Calculated properties

With r²SCAN+U, we obtain for the neutral O vacancy in NiAlO(AsO4) in P-1 (O-rich conditions) an energy of formation of 2.72 eV.
Calculations on the neutral S vacancy in LaInS2 in P6_3/mmc (S-rich conditions) with r²SCAN+rVV10 yield an energy of formation of 4.29 eV.
With r2SCAN, we obtain for the neutral O vacancy in PtRhO4 in P2/m (O-rich conditions) an energy of formation of 2.66 eV.
Calculations on the neutral Te vacancy in Sr9Bi2Te6 in C2/m (Te-rich conditions) with r²SCAN+rVV10 yield an energy of formation of 4.56 eV.
With r2SCAN, we obtain for the neutral N vacancy in MgAl4N4 in R-3m (N-rich conditions) an energy of formation of 4.93 eV.
With r²SCAN+rVV10, we obtain for the neutral Te vacancy in HgMo2Te4 in P-3m1 (Te-rich conditions) an energy of formation of 2.76 eV.
With r2SCAN, we obtain for a neutral O vacancy in BaTaO3 in Pm-3m (O-rich) an energy of formation of 6.89 eV.
Calculations on a neutral O vacancy in Li6Zn6SbO4(AsO4)5 in P1 (O-rich) with r2SCAN yield an energy of formation of 2.18 eV.
With r2SCAN, we obtain for the neutral Se vacancy in KYPd6Se8 in Pm-3 (Se-rich conditions) an energy of formation of 2.31 eV.
With r2SCAN, we obtain for the neutral O vacancy in Tl3Sc5O12 in P1 (O-rich conditions) an energy of formation of 2.30 eV.
With r2SCAN, we obtain for a neutral O vacancy in Er2AgO4 in Cmce (O-rich) an energy of formation of 1.71 eV.
With r2SCAN, we obtain for a neutral Fe vacancy in MnFe3Al4 in I4/mmm (Fe-rich) an energy of formation of 0.44 eV.
With r2SCAN, we obtain for the neutral Ta vacancy in Ta4PtZn2 in P6/mmm (Ta-rich conditions) an energy of formation of 1.87 eV.
Calculations on the neutral Zn vacancy in zinc-blende ZnO (Zn-rich conditions) with r²SCAN+rVV10 yield an energy of formation of 6.23 eV.
Calculations on a neutral O vacancy in Cu13Ta3Nb9O36 in P1 (O-rich) with r2SCAN yield an energy of formation of 4.34 eV.
With r²SCAN+rVV10, we obtain for the neutral Te vacancy in Ca4YTe5 in I4/mmm (Te-rich conditions) an energy of formation of 4.44 eV.
With r2SCAN, we obtain for a neutral W vacancy in La2Y3TaWO12 in C2 (W-rich) an energy of formation of 1.72 eV.
Calculations on the neutral O vacancy in M'-yttrium orthotantalate (O-rich conditions) with HSE06 yield an energy of formation of 6.06 eV.
With r²SCAN+U, we obtain for the neutral O vacancy in NiFe2(PO4)2 in P2_1/c (O-rich conditions) an energy of formation of 4.88 eV.
Calculations on the neutral vanadium vacancy in Mg3VS4 in Cmmm (V-rich conditions) with r2SCAN yield an energy of formation of 1.68 eV.
Calculations on the neutral Se vacancy in Y2ZnSe4 in P6_3mc (Se-rich conditions) with r2SCAN yield an energy of formation of 3.69 eV.
With r2SCAN, we obtain for the neutral O vacancy in NdPa2O6 in P-3m1 (O-rich conditions) an energy of formation of 6.14 eV.
With r²SCAN+rVV10, we obtain for the neutral S vacancy in K3Sr16Sm5As2S22 in Immm (S-rich conditions) an energy of formation of 5.05 eV.
With r²SCAN+rVV10, we obtain for the neutral Se vacancy in Sc2GeSe4 in R-3m (Se-rich conditions) an energy of formation of 2.94 eV.